Computed values

r²SCAN+rVV10 predicts that ZnSi₂O₅ (space group P2/c, #13) has an E_f of -2.67 eV per atom.
r2SCAN meta-GGA gives TiCa₂O₄ (space group Pba2, #32) an E_f of -3.36 eV per atom.
r2SCAN meta-GGA predicts that ZrSb2O7 (space group C2/c) has an E_f of -2.08 eV per atom.
r²SCAN+rVV10 predicts that bowieite (Rh₂S₃) has an E_f of -0.65 eV per atom. Experiment gives Rh2S3 (Pbcn) a formation enthalpy of -262.8 kJ/mol (298 K).
r2SCAN meta-GGA gives Ga₅Au₂Ir₅ (space group P4mm, #99) an E_f of -0.30 eV per atom.
r²SCAN+rVV10 gives Na2C12(BH4) (space group P3m1) an E_f of -0.12 eV per atom.
r²SCAN+rVV10 predicts that Bi₂Mg₅Te₂ (space group P4₂/nmc, #137) has an E_f of -0.61 eV per atom.
r²SCAN+rVV10 predicts that BiSc₅Sb₄ (space group I4/m, #87) has an E_f of -1.07 eV per atom.
r2SCAN meta-GGA gives HfY₁₀N₁₂ (space group I4mm, #107) an E_f of -1.83 eV per atom.
r2SCAN meta-GGA predicts that RuSrO₄ (space group I4₁/a, #88) has an E_f of -1.81 eV per atom.
r2SCAN meta-GGA gives monoclinic Ta₆S an E_f of -0.32 eV per atom.
r²SCAN+rVV10 predicts that ZnHgSe₂ (space group Pna2₁, #33) has an E_f of -0.52 eV per atom.
r2SCAN meta-GGA predicts that hexagonal Y₃Ge₅ (space group P6̄2c, #190) has an E_f of -0.77 eV per atom.
r2SCAN meta-GGA predicts that Hf₃Lu₂ (space group Cmcm, #63) has an E_f of 0.04 eV per atom.
r2SCAN meta-GGA gives pyrochlore Rh₂Tl₂O₇ an E_f of -0.91 eV per atom.
r²SCAN+rVV10 predicts that CsNO₃-II has an E_f of -1.14 eV per atom. Experiment gives CsNO3 (P31) a formation enthalpy of -118.11 kcal/mol (298 K).
r2SCAN meta-GGA gives Al₄GaNa₈HSi₆BO₂₆F (space group P1, #1) an E_f of -2.70 eV per atom.
r2SCAN meta-GGA predicts that CdK₂O₂ (space group C2/c, #15) has an E_f of -1.29 eV per atom.
rev-vdW-DF2 gives Y₄C₂Se (space group R3̄m, #166) an E_f of -0.87 eV per atom.
r²SCAN+rVV10 gives LiAs₃O₈ (space group P2₁/c, #14) an E_f of -1.43 eV per atom.
r2SCAN meta-GGA gives Ta₂CSe (space group P3m1, #156) an E_f of -0.79 eV per atom.
r2SCAN meta-GGA gives Al₂₂Zn₇O₄₀ (space group P1, #1) an E_f of -2.99 eV per atom.
r2SCAN meta-GGA predicts that Ti₁₂Li₆Na₂B₃₂Cl (space group R3̄m, #166) has an E_f of -0.87 eV per atom.
r2SCAN meta-GGA gives TiZn₅Li₂S₈ (space group P4̄, #81) an E_f of -1.12 eV per atom.